First-principles data

Task: estimate the r2SCAN+rVV10 result for RuAl(110) on AlN(11−20) (wurtzite structure) (remark: this method failed its lab check).
Answer: work of separation 2.45 J/m², work of adhesion (at most twice the metal's surface energy) 2.45 J/m² and contact angle 95 degrees